DFT results

Within r2SCAN meta-GGA, O6 Pb2 Ti1 Zr1 [I4/m] (remark: doubtful: it includes the strain energy of another functional's geometry) is found to have a formation enthalpy of -2.67 eV per atom.
Au1 Ni2 Pb1 [Fm-3m] was studied in MACE-MPA-0 (machine-learned potential) (remark: without LO-TO splitting), where its top zone-centre optical mode equals 136 1/cm.
Within MACE-MPA-0 (machine-learned potential), Rh2 Sb1 [Fm-3m] is found to have a polycrystalline shear modulus in the Voigt-Reuss-Hill approximation of 48.42 GPa, an E_Hill of 130.9 GPa, a C11 of 220.7 GPa, a C12 of 110.6 GPa, a C44 of 44.44 GPa and a Poisson's ratio (Hill) of 0.352.
GeSi3O8 [C2] (-0.5% uniaxial strain along [010]) was studied in rigid-ion Morse (force field), where its strain energy equals 0.045 meV atom⁻¹ and its axial stress under uniaxial loading (tensile positive) equals -0.201 GPa.